When Hf8MnCo2 (C2/m, No. 12) is calculated with DFT (r2SCAN), the absorption cross section per unit volume of a small sphere in water from 400 to 700 nm is 10 μm²/μm³ and the absorption cross section per unit volume of a small sphere in water from 700 to 1350 nm is 3.9 μm²/μm³.